First-principles data

SnHf$_{2}$SiO$_{8}$ (Imm2), neutral Hf-site vacancy (site 2 of 2), 24 atoms per supercell, pure elements as reference by PBEsol => formation energy 16.61 eV
Li2CuW2O8 (P-1) by LDA+U => computed band gap 1.32 eV